Calculated properties

compound & system & method & remark & In 1s binding energy shift in the initial-state approximation, relative to the In mean in the pristine film [eV] & initial-state In 1s core-level binding energy shift relative to the same atom in the defect-free structure [eV] \\
\hline
amorphous In-Ga-Zn-O (In:Ga:Zn = 3:2:1) & In atom (bonded to 6 O; 2.65 Å from the defect) at an O vacancy (charge +2; the missing O was bonded to 1 In, 1 Ga and 2 Zn; nearest metals Ga at 2.3 Å, Zn at 2.3 Å, Zn at 2.5 Å, In at 2.6 Å and Zn at 3.1 Å) & r2SCAN meta-GGA & not checked against measurements; a learned potential made the glass; without the cell's charged background, about 0.2 eV higher per unit of positive charge; with the core hole its sign may differ & 0.34 & 0.35 \\
amorphous In-Ga-O with In:Ga = 2:1 & In atom (bonded to 5 O and 1 H; to 6 O without the defect; 2.21 Å from the defect) at an O vacancy holding two H (charge 0; as two H on metals; the missing O was bonded to 4 In; nearest metals In at 2.2 Å, In at 2.2 Å, In at 2.3 Å, In at 2.4 Å and Ga at 3.7 Å) & r2SCAN meta-GGA & not checked against measurements; a learned potential made the glass; with the core hole its sign may differ & 0.53 & 0.46 \\